Computed values

Task: estimate the DD-r²SCANH result for Rb<sub>2</sub>Zn<sub>2</sub>OSe<sub>2</sub> (C2/m) (-1% axial strain in the [100] direction).
Answer: theoretical band gap 3.96 eV

Q: What does MACE-MPA-0 (machine-learned potential) give for IrCu2 (P-62m)?
A: The bulk modulus is 181 GPa.